First-principles data

* Sr3Rh2P (space group R-3c): r2SCAN interband imaginary permittivity ε″ at 3 eV 11, interband imaginary permittivity ε″ at 5 eV 5.1
* Pd3Se2Tl2 (space group R-3m, rhombohedral): r2SCAN interband imaginary permittivity ε″ at 0.5 eV 34, interband imaginary permittivity ε″ at 0.75 eV 26, interband imaginary permittivity ε″ at 1 eV 31, interband imaginary permittivity ε″ at 1.25 eV 22, interband imaginary permittivity ε″ at 1.5 eV 13, interband imaginary permittivity ε″ at 2 eV 9.4
* Ge2PtRh (space group P2_1/m, monoclinic): r2SCAN interband imaginary permittivity ε″ at 0.5 eV 4.6, interband imaginary permittivity ε″ at 0.75 eV 8.0, interband imaginary permittivity ε″ at 1 eV 15, interband imaginary permittivity ε″ at 1.25 eV 17, interband imaginary permittivity ε″ at 1.5 eV 21, interband imaginary permittivity ε″ at 2 eV 21
* BiNi2Te3 (space group C2/m): r²SCAN+rVV10 interband imaginary permittivity ε″ at 3 eV 10, interband imaginary permittivity ε″ at 5 eV 6.8